- Fe2SnBiO6 (R3), neutral Bi-on-Sn antisite, 40-atom cell: r²SCAN (remark: not the ground state) mean radial displacement of the defect's first coordination shell (positive outward) 0.201 angstrom, displacement d_max of the most displaced host atom 0.423 angstrom
- Ba2BiNbO6 (R3), neutral Ba vacancy (site 1 of 2), 30-atom cell: PBEsol mean radial displacement of the defect's first coordination shell (positive outward) 0.319 angstrom, displacement d_max of the most displaced host atom 0.461 angstrom
- YCo3Cu2 (P6/mmm): r²SCAN DOS within ~0.4 eV of E_F 0.653 states/eV per atom, spin polarization near E_F -43.32 %, highest spin magnetic moment among all atomic sites 1.703 μ_B
- Y5Sn3 (I4/mcm), (101) face, d_slab = 10.8 Å: HSE06 (remark: doubtful: it includes the strain energy of another functional's geometry) E_surf 0.97 J/m2
- Hf2Nb2C3 (C2/m), (001) face, d_slab = 5.3 Å: r²SCAN E_surf 2.45 J/m2
- Zr5Te4 (I4/m), Re_{Zr} (12-fold site), 1/15 substitution: WC DOS within ~0.4 eV of E_F 0.630 states/eV per atom
- In4Sn5 (C2/m), (010) surface, 9.6 Å film: PBEsol (remark: doubtful) DOS within ~0.2 eV of E_F 0.441 states/eV per atom
- MgInVCl6 (P312): r2SCAN+rVV10 (remark: doubtful: the result may have an error that comes from the set-up or the analysis) highest spin magnetic moment among all atomic sites 2.280 μ_B
- Y2PtGa8 (P4/mmm): HSE06 DOS within ~0.4 eV of E_F 0.304 states/eV per atom
- SrGa2Se2Te2 (Cccm), Cl_{Se}, 1/8 substitution: HSE06 (remark: doubtful: it includes the strain energy of another functional's geometry) ΔE_sub 0.47 eV
- Mg3TiCo2Rh2 (P-4m2): MACE-MPA-0 (machine-learned potential) mean atomic volume 14.4 Å^3/atom
- NbCo2Te3 (P2_1/m): r²SCAN DOS within ~0.4 eV of E_F 0.458 states/eV per atom, spin polarization near E_F -43.25 %, highest spin magnetic moment among all atomic sites 1.637 μ_B
- Sc2IrCoGa4 (Amm2), (010) face, d_slab = 10.2 Å: BLYP (remark: doubtful: it includes the strain energy of another functional's geometry) E_surf 1.15 J/m2
- YGaCu2O4 (Imm2): r²SCAN m_h* (harmonic average over directions) 3.722 m_0, energy of mixing ΔE_mix (reference states: YCuO2 and GaCuO2, both in space group P63/mmc) 92.82 meV atom⁻¹
- Co2AlSi2 (P-3m1), Cd_{Al}, 1/9 substitution: HSE06 DOS within ~0.4 eV of E_F 0.251 states/eV per atom
- CuPd6AuSn4 (P-3m1), (10-10) face, d_slab = 11.7 Å: HSEsol work function Φ 4.72 eV